Simulation summary

Co5Pd(10-10) surface [P-3m1], 8.8 Å thick by optPBE-vdW (remark: doubtful: it includes the strain energy of another functional's geometry) => surface energy per unit area 2.14 J/m2
Ca3Al2Si2(010) surface [Immm], 8.9 Å thick by r2SCAN+rVV10 => surface energy per unit area 1.10 J/m2
NbCo [P63/mmc], (10-10) surface, 12.9 Å film by BEEF-vdW (remark: doubtful: it includes the strain energy of another functional's geometry) => surface energy per unit area 2.74 J/m2
Ti2Co2In(100) surface [P4/mbm], 10.5 Å thick by DFT-r2SCAN => surface energy per unit area 1.95 J/m2
IrAl3(010) surface [Cmcm], 9.5 Å thick by PET-MAD-S 1.6 (machine-learned potential) => surface energy per unit area 1.53 J/m2
Ba3Ga2Si4(110) surface [C2/m], 7.9 Å thick by DFT-r2SCAN => surface energy per unit area 0.66 J/m2
K4CdBi2(11-20) surface [R-3m], 6.1 Å thick by DFT (LDA) (remark: doubtful: it includes the strain energy of another functional's geometry) => surface energy per unit area 0.22 J/m2
Ba2CuZn(10-10) surface [P6_3/mmc], 11.5 Å thick by DFT-r2SCAN => surface energy per unit area 0.59 J/m2
Cr4Ni(001) surface [Fmmm], 9.9 Å thick by N12 (remark: doubtful: it includes the strain energy of another functional's geometry) => surface energy per unit area 3.47 J/m2
ScTiSnN [P63mc], (10-10) surface, 13.7 Å film by r2SCAN+SOC (remark: doubtful: it includes the strain energy of another functional's geometry) => surface energy per unit area 1.91 J/m2
LaRhNiSnAs(100) surface [P4/nmm], 6.4 Å thick by HSEsol (remark: doubtful: it includes the strain energy of another functional's geometry) => surface energy per unit area 1.30 J/m2
SrLa4Se5(100) surface [I4/mmm], 8.5 Å thick by DFT-PBEsol => surface energy per unit area 0.96 J/m2
Ag8Al(100) surface [I4/mmm], 8.5 Å thick by AM05 (remark: doubtful: it includes the strain energy of another functional's geometry) => surface energy per unit area 1.29 J/m2
In3Sn(100) surface [I4/mmm], 9.4 Å thick by optPBE-vdW (remark: doubtful: it includes the strain energy of another functional's geometry) => surface energy per unit area 0.40 J/m2
La2SnO5 [Pbam], (010) surface, 9.7 Å film by DFT-HSE06 => surface energy per unit area 1.26 J/m2
Zr4NiGa(100) surface [I422], 13.3 Å thick by r2SCAN+rVV10 => surface energy per unit area 2.20 J/m2
Ti3Pd3Ge2Si(10-10) surface [P-62m], 11.3 Å thick by DFT-HSE06 (remark: doubtful: it includes the strain energy of another functional's geometry) => surface energy per unit area 2.14 J/m2
Zr5Cu2Al(100) surface [I4/mmm], 8.6 Å thick by DFT-HSE06 (remark: doubtful: it includes the strain energy of another functional's geometry) => surface energy per unit area 1.67 J/m2
Co3Ga2Al2(10-11) surface [R-3m], 10.2 Å thick by DFT-PBEsol => surface energy per unit area 2.13 J/m2
Zn4SSe3(11-20) surface [P3m1], 7.9 Å thick by DFT-r2SCAN => surface energy per unit area 0.38 J/m2
BaTiV2O8(10-10) surface [P-3m1], 9.5 Å thick by r2SCAN+D3(BJ) => surface energy per unit area 1.27 J/m2
CeSi2(110) surface [I4_1/amd], 8.6 Å thick by DFT-r2SCAN => surface energy per unit area 1.00 J/m2
TiNbSi(10-10) surface [P-62m], 17.6 Å thick by HISS+SOC (remark: doubtful: it includes the strain energy of another functional's geometry) => surface energy per unit area 2.76 J/m2
TaRh2(001) surface [Cmcm], 9.7 Å thick by DFT-HSE06 (remark: doubtful: it includes the strain energy of another functional's geometry) => surface energy per unit area 2.65 J/m2